1. an As dangling bond (backed by one Al, one Ga and one In) with added OH near the interface of Al2O3 on As-terminated In0.5Ga0.5As(001), 0.8 Å into the In0.5Ga0.5As from interface 2, the lower As-terminated (001) face of In0.5Ga0.5As against Al2O3: HSE06 hybrid DFT (remark: one site in one model; the defect moves or rebonds away from this site; the site was built around H, so may be tight; a lower structure may be missing; the passivant doesn't stay bonded at the defect; not checked against measurements) passivation reaction energy (negative if exothermic) exchanging atoms with O2 molecules and H2 molecules (Fermi level at mid-gap of In0.5Ga0.5As) -2.68 eV, passivation reaction energy (negative if exothermic) from H2O, releasing 1/2 H2 (Fermi level at mid-gap of In0.5Ga0.5As) -0.06 eV
2. (001) silicon with a SiO2 overlayer, Si dangling bond (backed by three Si, a model of the Pb1 centre) with added OH near the interface, 0.7 Å from interface 2 on the Si side: HISS (remark: one site in one model; the site was built around H, so may be tight; a lower structure may be missing; not checked against measurements) passivation reaction energy (negative if exothermic) exchanging atoms with O2 molecules and H2 molecules (Fermi level at mid-gap of Si) -4.48 eV, reaction energy ΔE of defect + H2O → passivated defect + 1/2 H2 (Fermi level at Si midgap, negative when exothermic) -1.72 eV
3. Si dangling bond (backed by two N and one O) with added OH near the interface of Si4O5N2 on Si(001), depth in a-Si4O5N2 = 4.1 Å, relative to interface 1: r2SCAN meta-GGA (remark: one site in one model; the site was built around H, so may be tight; a lower structure may be missing; not checked against measurements) passivation reaction energy (negative if exothermic) exchanging atoms with O2 molecules and H2 molecules (Fermi level at mid-gap of Si) -3.74 eV, reaction energy ΔE of defect + H2O → passivated defect + 1/2 H2 (Fermi level at Si midgap, negative when exothermic) -1.26 eV
4. Si dangling bond (backed by two Ge and one O) with added OH near the interface of HfO2/SiO2 on Si0.75Ge0.25(001) strained to Si, 0.4 Å into the Si0.75Ge0.25 from interface 4, lower (001) face of Si0.75Ge0.25 against SiO2: r2SCAN meta-GGA (remark: one site in one model; the site was built around H, so may be tight; a lower structure may be missing; not checked against measurements) passivation reaction energy (negative if exothermic) exchanging atoms with O2 molecules and H2 molecules (Fermi level at mid-gap of Si0.75Ge0.25) -4.84 eV, passivation reaction energy (negative if exothermic) from H2O, releasing 1/2 H2 (Fermi level at mid-gap of Si0.75Ge0.25) -2.35 eV
5. an In dangling bond (backed by two As and one O) with added OH near the interface of HfO2 on In-terminated InAs(001), 0.2 Å into the InAs from interface 1, the upper cation-terminated (001) face of InAs against HfO2: HISS (remark: one site in one model; the site was built around H, so may be tight; a lower structure may be missing; the passivant also bonds to other atoms; a nearby site is lower; a lower state of another sort isn't counted; not checked against measurements) passivation reaction energy (negative if exothermic) exchanging atoms with O2 molecules and H2 molecules (Fermi level at mid-gap of InAs) -2.81 eV, passivation reaction energy (negative if exothermic) from H2O, releasing 1/2 H2 (Fermi level at mid-gap of InAs) -0.06 eV
6. a Si dangling bond (backed by two Si and one O) with added OH near the interface of Al2O3 on Si(001), 0.6 Å into the Si from interface 2, the lower (001) face of Si against Al2O3: HSE06 hybrid DFT (remark: one site in one model; the site was built around H, so may be tight; a lower structure may be missing; the passivant also bonds to other atoms; not checked against measurements) passivation reaction energy (negative if exothermic) exchanging atoms with O2 molecules and H2 molecules (Fermi level at mid-gap of Si) -4.66 eV, reaction energy ΔE of defect + H2O → passivated defect + 1/2 H2 (Fermi level at Si midgap, negative when exothermic) -2.04 eV
7. Si dangling bond (backed by three O) with added OH near the interface of SiO2 on Si0.75Ge0.25(110) strained to Si, depth in a-SiO2 = 4.3 Å, relative to interface 2: r2SCAN meta-GGA (remark: one site in one model; the site was built around H, so may be tight; a lower structure may be missing; not checked against measurements) passivation reaction energy (negative if exothermic) exchanging atoms with O2 molecules and H2 molecules (Fermi level at mid-gap of Si0.75Ge0.25) -5.55 eV, passivation reaction energy (negative if exothermic) from H2O, releasing 1/2 H2 (Fermi level at mid-gap of Si0.75Ge0.25) -3.07 eV
8. Si dangling bond (backed by three O) with added OH near the interface of SiO2 on the polar faces of 4H-SiC, 4.6 Å from interface 1 on the amorphous SiO2 side, Si-face (0001) 4H-SiC/SiO2 interface: HSE06 hybrid DFT (remark: one site in one model; the site was built around H, so may be tight; a lower structure may be missing; not checked against measurements) passivation reaction energy (negative if exothermic) exchanging atoms with O2 molecules and H2 molecules (Fermi level at mid-gap of 4H-SiC) -4.98 eV, passivation reaction energy (negative if exothermic) from H2O, releasing 1/2 H2 (Fermi level at mid-gap of 4H-SiC) -2.36 eV
9. a Ga dangling bond (backed by three N) with added OH near the interface of Al2SiO5 on GaN(0001), 0.8 Å into the GaN from interface 1, the Ga face, (0001), of GaN against Al2SiO5: HSE06 hybrid DFT (remark: one site in one model; the site was built around H, so may be tight; a lower structure may be missing; the passivant also bonds to other atoms; not checked against measurements) passivation reaction energy (negative if exothermic) exchanging atoms with O2 molecules and H2 molecules (Fermi level at mid-gap of GaN) -2.47 eV, passivation reaction energy (negative if exothermic) from H2O, releasing 1/2 H2 (Fermi level at mid-gap of GaN) 0.14 eV